DFT results

Compound  Symmetry  System  Functional  Remark  Energy of substitution [eV]
BiNb₂Pd₉  P4/mmm, no. 123  Ta substituting for Nb (TaNb), on 1 of 4 sublattice sites  WC  doubtful: it includes the strain energy of another functional's geometry  -0.25
Al₅IrNiRu₃  P4mm, no. 99  Pt substituting for Ni (PtNi), on 1 of 4 sublattice sites  r2SCAN meta-GGA  -  -0.95
O₅PTa  P4/nmm, no. 129  Ge substituting for P (GeP), on 1 of 8 sublattice sites  r2SCAN meta-GGA  doubtful  5.19
B₂Rh₅Sc₂Ti  P4/mbm, no. 127  C substituting for B (CB), on 1 of 8 sublattice sites  DFT (PBEsol)  -  2.12
ordered K₀.₅Na₀.₅MgBi  P4mm, no. 99  As substituting for Bi (AsBi) (site 1 of 2), on 1 of 8 sublattice sites  AM05  -  -0.45
hexagonal GaInO₃  P6₃/mmc, no. 194  Fe substituting for Ga (FeGa), on 1 of 6 sublattice sites  DFT (PBEsol)  doubtful: two programs disagree under PBEsol  1.99
CaHgP₂Sr  Cmc2₁, no. 36  Na substituting for Sr (NaSr), on 1 of 6 sublattice sites  HSE06 hybrid DFT  doubtful: it includes the strain energy of another functional's geometry  2.52
Al₄Ge₂RhY  R3̄m, no. 166  Ni substituting for Rh (NiRh), on 1 of 4 sublattice sites  DFT (PBEsol)  doubtful  0.72
AsIn  -  P substituting for In (PIn), on 1 of 16 sublattice sites  TM  -  2.26
CLaSi₂V₂  P4/mmm, no. 123  Pb substituting for Si (Pb_Si), on 1 of 8 sublattice sites  HSE06 hybrid DFT  -  1.91
NbO₅V  Pnma, no. 62  Zr substituting for Nb (Zr_Nb), on 1 of 4 sublattice sites  DFT (PBEsol)  -  0.37
Hf2AlGe4  P-4m2  Mn substituting for Hf, 1 in 8  DFT (PBEsol)  -  2.44
CdHg₂S₂Se  C2, no. 5  Sb substituting for Se (SbSe), on 1 of 4 sublattice sites  HSE06+D3(BJ)  doubtful: it includes the strain energy of another functional's geometry  1.58
InSnI3  Cmcm  S substituting for I (site 2 of 2), 1 in 18  DFT (PBEsol)  -  0.97
Si3As4  P-43m  P substituting for As, 1 in 16  DFT-LDA  doubtful: it includes the strain energy of another functional's geometry  -0.17
Cu₃Nb₂Si  P6₃/mmc, no. 194  Cr substituting for Nb (CrNb), on 1 of 12 sublattice sites  HSE06 hybrid DFT  -  0.24
Mg₃Si₂  P4/mbm, no. 127  As substituting for Si (AsSi), on 1 of 16 sublattice sites  DFT (PBEsol)  doubtful  -0.55
Au₂InZr₃  P4/mmm, no. 123  W substituting for Zr (WZr) (next to 4 Au, 4 In and 4 Zr), on 1 of 12 sublattice sites  r2SCAN+SOC  doubtful: it includes the strain energy of another functional's geometry  2.37
triclinic BiO₄Ta  -  Ga substituting for Bi (GaBi) (site 1 of 2), on 1 of 4 sublattice sites  DFT (PBEsol)  -  -0.53
BaMg2Au2  I4/mmm  Ni substituting for Au, 1 in 10  OFR2  doubtful: it includes the strain energy of another functional's geometry  1.56
Ba2NiTe4O10Cl2  P-1  As substituting for O (site 5 of 5), 1 in 20  r2SCAN+rVV10  -  4.75
PuOsB4  Cmmm  Ru substituting for Os, 1 in 4  DFT (PBEsol)  not the ground state  -0.28
ordered Cd₀.₇₅Hg₀.₂₅Te  Amm2, no. 38  Ag substituting for Hg (AgHg), on 1 of 4 sublattice sites  HSE06 hybrid DFT  doubtful: it includes the strain energy of another functional's geometry  0.97
Al₄Li₃Mg  P4̄m2, no. 115  Cd substituting for Li (CdLi) (14-fold site), on 1 of 12 sublattice sites  DFT (PBEsol)  -  0.39
Hg2CuTi-type CoGaMn₂  -  Rh substituting for Co (RhCo), on 1 of 8 sublattice sites  DFT (PBEsol)  doubtful  -0.32
Y4ScAs5  I4/m  Ca substituting for Sc, 1 in 4  DFT (PBEsol)  -  0.67
ordered Cd₀.₇₅Hg₀.₂₅Se₀.₅Te₀.₅  Pm, no. 6  P substituting for Se (PSe) (next to 3 Cd and 1 Hg), on 1 of 8 sublattice sites  PBEsol+D3(BJ)  doubtful: it includes the strain energy of another functional's geometry  1.62
CaCu4In  F-43m  Ti substituting for Ca, 1 in 4  DFT (PBEsol)  -  0.39
ordered Sr₀.₅Ca₀.₅SO₄  P3̄m1, no. 164  Cl substituting for O (ClO) (1-fold site), on 1 of 24 sublattice sites  SevenNet-0 (machine-learned potential)  -  2.17
Mg₅Sb  Cmmm, no. 65  Mn substituting for Mg (MnMg) (site 2 of 3), on 1 of 30 sublattice sites  DFT (PBEsol)  -  0.99
Al₈Mo₃  C2/m, no. 12  Re substituting for Mo (ReMo) (12-fold site), on 1 of 9 sublattice sites  vdW-DF2  doubtful: it includes the strain energy of another functional's geometry  0.59
AuBe₁₂  I4/mmm, no. 139  Cd substituting for Au (CdAu), on 1 of 4 sublattice sites  DFT (PBEsol)  -  1.40